Sn<sub>2</sub>GeSi [P-4m2] by PET-OMat-S (machine-learned potential) (remark: without LO-TO splitting) => highest phonon wavenumber at q = 0 (without LO–TO splitting) 322 cm⁻¹
Cs<sub>2</sub>SrSnCl<sub>6</sub> [P4/mmm] by PET-OMAD-S (machine-learned potential) => compression modulus 23 GPa
InGaAlN<sub>3</sub> [P3m1] by PET-OMat-S (machine-learned potential) => minimum optical phonon frequency ω<sub>min</sub> at the Γ point (imaginary modes negative) 58.40 cm⁻¹
CoRu [Pm-3m] by PBEsol => V/N 12.0 Å³ per atom